Computed values

Compound	Space group	System	Functional	Remark	Result
rhombohedral Sn3CoAg2Se8	R-3m, #166	neutral tin vacancy (V_Sn), 28-atom cell	PBEsol	-	density of electronic states g(E) within roughly 0.4 eV on either side of the Fermi level 0.489 states/eV per atom; total magnetic moment per cell 0.000 μB; largest on-site spin moment 0.000 μB
rhombohedral Bi6AuPd3Sb2	R-3, #148	-	r²SCAN+SOC	-	density of electronic states g(E) within roughly 0.4 eV on either side of the Fermi level 0.407 states/eV per atom
ZrAl8B18	R-3m	far pair	HSE12+SOC	-	density of electronic states g(E) within roughly 0.4 eV on either side of the Fermi level 0.102 states/eV per atom
monoclinic AgCu4NiIr	Cm, #8	-	r2SCAN	-	density of electronic states g(E) within roughly 0.4 eV on either side of the Fermi level 0.659 states/eV per atom; mixing energy relative to IrNiCu5 and IrNiAg5 in the Cm structure 51.80 meV atom⁻¹
orthorhombic Pt2La2Si3Ge	Amm2, #38	-	BEEF-vdW	-	density of electronic states g(E) within roughly 0.4 eV on either side of the Fermi level 0.375 states/eV per atom
Ti5Si3	P63/mcm	Cd substituting for Ti (15-fold site), 1 in 20	PBEsol	-	density of electronic states g(E) within roughly 0.4 eV on either side of the Fermi level 0.697 states/eV per atom
cubic RuTaBa2O6	Fm-3m, #225	indium on the tantalum site (In_Ta), 1 in 4	PBEsol	-	density of electronic states g(E) within roughly 0.4 eV on either side of the Fermi level 0.322 states/eV per atom; spin polarization near the Fermi level -59.77 %; total magnetic moment per cell 6 μB; largest on-site spin moment 0.940 μB
tetragonal Sn2InCu	P4/mmm, #123	gallium on the indium site (Ga_In), 25% Ga	LDA	doubtful: the k-mesh, or the interpolation on it, may be too coarse	density of electronic states g(E) within roughly 0.4 eV on either side of the Fermi level 0.413 states/eV per atom
Y3PtAl3Ge2	P-62m	neutral O interstitial, 27-atom cell	MS1	-	density of electronic states g(E) within roughly 0.4 eV on either side of the Fermi level 0.367 states/eV per atom
trigonal AuSrSi	P-3m1, #164	calcium on the strontium site (Ca_Sr), 1 in 18	vdW-DF3-opt2	-	density of electronic states g(E) within roughly 0.4 eV on either side of the Fermi level 0.626 states/eV per atom
tetragonal Mo3Ta5	I4mm, #107	zirconium on the tantalum site (Zr_Ta) (site 1 of 4), 1 in 20	TM	-	density of electronic states g(E) within roughly 0.4 eV on either side of the Fermi level 0.943 states/eV per atom
tetragonal PdPtCoV	I-4m2, #119	-	optB88-vdW	doubtful	density of electronic states g(E) within roughly 0.4 eV on either side of the Fermi level 1.084 states/eV per atom; spin polarization near the Fermi level -42.24 %; largest on-site spin moment 1.153 μB